Calculated properties

PBEsol gives In3AsSb2 (P-3m1) (P3m1 chemical order, 17% hetero-pairs) (remark: doubtful: a label or description may not fit the structure that was computed) a V/N of 25.8 Å^3/atom.
HSE06 gives TiMo4Cu (F-43m) a DOS near E_F (about ±0.2 eV) of 0.870 states/eV per atom.
r2SCAN gives TiWAlC (P-6m2) (+1% uniaxial strain along [1-100]) a calculated energy band gap of 0.00 eV.
r2SCAN gives RhAgCuAl5 (P3m1) a DOS near E_F (about ±0.2 eV) of 0.303 states/eV per atom.
r2SCAN gives FeAg2 (Pnma) (same cell size and shape as FePd2) a DOS near E_F (about ±0.4 eV) of 0.570 states/eV per atom, a spin polarization P close to the Fermi level of -50.20 % and a maximum local spin moment of 2.935 μB.
PET-OMAD-S+D3(BJ) (machine-learned potential) gives C10H18Br2N4S2Sn (P-1) (remark: without LO-TO splitting) a top zone-centre optical mode of 3194 cm⁻¹.
LAK predicts that SrSi4O9 (P-6c2) (remark: doubtful: it includes the strain energy of another functional's geometry) has an E_form of -3.11 eV atom⁻¹.
HSE06 predicts that ZrSc2Pt3Hg3 (Amm2) (same cell size and shape as ZrSc2Pt3Zn3) has a DOS near E_F (about ±0.2 eV) of 0.555 states/eV per atom.
r2SCAN predicts that AgCNS (C2/c) (-0.5% biaxial strain parallel to (100)) has a distance from Ag to its farthest first-shell neighbor of 2.125 Å and a (100) out-of-plane strain of 0.725 %.
PET-OMat-S (machine-learned potential) gives MoCoGaC (P-6m2) an elastic-constant Debye temperature T_D of 467.7 K.
HSE06 predicts that Hf2SiNi4Ge4 (Immm) has a DOS near E_F (about ±0.4 eV) of 0.315 states/eV per atom.
PBE0@PBE gives ZrGeO4 (R-3m) a calculated energy band gap of 3.73 eV.
vdW-DF-cx predicts that CrWB8 (Pmn21) (under 8 GPa) has a DOS near E_F (about ±0.4 eV) of 0.114 states/eV per atom.
WC predicts that FeZn7 (Fm-3m) has a DOS near E_F (about ±0.2 eV) of 0.338 states/eV per atom, a spin polarization P close to the Fermi level of -25.39 % and a maximum local spin moment of 1.900 μB.
rev-vdW-DF2 predicts that GaS (R-3m) (+1.2% uniaxial strain along [11-20]) has a m_e* of 0.18 mₑ.
r2SCAN gives Pb6Sn4Se4TeS5 (Pm) (remark: doubtful) a hole effective mass m_h* harmonically averaged over directions of 0.248 mₑ.
LDA gives Cr3Pt5 (P4/mmm) a DOS near E_F (about ±0.2 eV) of 1.374 states/eV per atom, a spin polarization P close to the Fermi level of 8.82 % and a maximum local spin moment of 0.384 μB.
LDA predicts that MnNi4 (I4/m) (remark: doubtful; without LO-TO splitting) has a top zone-centre optical mode of 297 cm⁻¹.
r2SCAN+rVV10 predicts that V4PbC2As (P-6m2) has a DOS near E_F (about ±0.2 eV) of 0.690 states/eV per atom.
SevenNet-l3i5 (machine-learned potential) gives TaCoNi2 (P4/mmm) (remark: without LO-TO splitting) a top zone-centre optical mode of 282 cm⁻¹.
PBEsol predicts that PdAu4 (Immm) has an E_form of -0.06 eV atom⁻¹.
r2SCAN predicts that HMnOI (Pmc21) has a V/N of 17.0 Å^3/atom.
r2SCAN predicts that Cd3SnS3Se (P4/mmm) has a V/N of 21.9 Å^3/atom.
PET-MAD-S 1.6 (machine-learned potential) gives Rb2MgZnF6 (Fm-3m) a lowest zone-centre optic mode frequency (negative when imaginary) of 116.2 cm⁻¹.